compound  space group  method  result
CaBeO2  P3_121, #152  at 0 K, r2SCAN  maximum clamped Pockels coefficient r^S 1.41 pm/V; maximum ratio of clamped n³r to the dielectric constant in the field direction 0.82 pm/V; n³r^S in the optimum orientation 8.09 pm/V
Ca3Sn2O7  Cmc2_1, #36  at 0 K, r2SCAN  maximum clamped Pockels coefficient r^S 0.93 pm/V; best-direction ratio of clamped n³r to the dielectric constant along the field 0.49 pm/V; largest n³r at constant strain 6.7 pm/V
Ga2TeS2  I4_1md, #109  at 0 K, r2SCAN  maximum clamped Pockels coefficient r^S 1.43 pm/V; maximum ratio of clamped n³r to the dielectric constant in the field direction 2.59 pm/V; n³r^S in the optimum orientation 18.8 pm/V
Na2Ga2GeS6  Fdd2, #43  at 0 K, r2SCAN  maximum clamped Pockels coefficient r^S 1.42 pm/V; maximum ratio of clamped n³r to the dielectric constant in the field direction 1.59 pm/V; n³r^S in the optimum orientation 12.2 pm/V
C8N2F4  P2_12_12_1, #19  at 0 K, r2SCAN+rVV10  maximum clamped Pockels coefficient r^S 0.23 pm/V; largest n³r at constant strain 1.0 pm/V; best-direction ratio of clamped n³r to the dielectric constant along the field 0.33 pm/V
Sc3O3(BO3)  Cm  at 0 K, r2SCAN  maximum clamped Pockels coefficient r^S 4.41 pm/V; n³r^S in the optimum orientation 31.5 pm/V; maximum ratio of clamped n³r to the dielectric constant in the field direction 2.56 pm/V
Tm5Y11O24  P1, #1  at 0 K, r2SCAN  maximum clamped Pockels coefficient r^S 0.12 pm/V; maximum ratio of clamped n³r to the dielectric constant in the field direction 0.07 pm/V; n³r^S in the optimum orientation 0.8 pm/V
PbCuAsS3  Pmn21  at 0 K, r2SCAN+rVV10  maximum clamped Pockels coefficient r^S 2.51 pm/V; largest n³r at constant strain 62.1 pm/V; best-direction ratio of clamped n³r to the dielectric constant along the field 3.63 pm/V
ZnSiAsP  Cc, #9  at 0 K, r2SCAN+rVV10  maximum clamped Pockels coefficient r^S 2.70 pm/V; largest n³r at constant strain 88.6 pm/V; best-direction ratio of clamped n³r to the dielectric constant along the field 7.45 pm/V
In3PS3  Cmc2_1, #36  at 0 K, r2SCAN  maximum clamped Pockels coefficient r^S 5.13 pm/V; n³r^S in the optimum orientation 80.6 pm/V; maximum ratio of clamped n³r to the dielectric constant in the field direction 6.73 pm/V
(C2H7ON4)(C2N3)  C2/c, #15  at 0 K, the Pockels tensor  maximum clamped Pockels coefficient r^S 0.00 pm/V; best-direction ratio of clamped n³r to the dielectric constant along the field 0.00 pm/V; largest n³r at constant strain 0.00 pm/V
GaAs  -  at 0 K, r2SCAN  maximum clamped Pockels coefficient r^S 2.70 pm/V; largest n³r at constant strain 107.6 pm/V; best-direction ratio of clamped n³r to the dielectric constant along the field 7.887 pm/V